Gd₅Sc₃O₁₂ (P1); r2SCAN; bulk modulus: 152 GPa
CuMgS₂ (R3m); r2SCAN; bulk modulus: 69 GPa
iron tetrafluoride (C2/c); r2SCAN+U; bulk modulus: 21 GPa
ruthenium arsenide (Pnma); r2SCAN; bulk modulus: 188 GPa